DFT results

compound  symmetry  system  method  remark  me* [m0]  lab value
Cd1 S1 Se1 Zn1  P3m1  ε_biax = -0.75% in the (0001) plane  TASK  -  0.20  -
WMoSe4  P-6m2  -1% biaxial strain in the (0001) plane  PBE+D3(BJ)  -  0.46  -
Ba2 O6 Sn1 Ti1  Amm2  +0.5% strain applied along the [001] axis  DFT-PBE  -  0.43  -
O4 Si1 Ti1  R-3m  -  DFT-PBE  -  3.28  -
CuPt-ordered Ga2PAs  R3m  on the lattice of Al2PAs  DFT-PBE  -  0.06  -
Li2TaNbO6  R-3  +4.5% biaxial strain in the (0001) plane  DFT (LDA)  doubtful  0.59  -
As2 O5  Fdd2  ε_biax = +1.2% in the (100) plane  DFT-PBEsol  -  0.46  -
Ge2 Mg1 O6 Te1  Fm-3m  -  DFT-r2SCAN  -  0.34  -
zinc blende GaP  -  ε_biax = +1% in the (110) plane  DFT (LDA)  doubtful  0.19  unstrained GaP (zincblende, F-43m): electron mass 0.35 m_e (X minimum)
PbSrZr2O6  P4mm  -  DFT-PBE  -  0.52  -
Ruddlesden-Popper Sr2ZrO4  I4/mmm  -  DFT-PBE  doubtful  0.54  -
O3 Y2  R-3c  ε_biax = +0.75% in the (0001) plane  GLLB-SC  -  0.50  -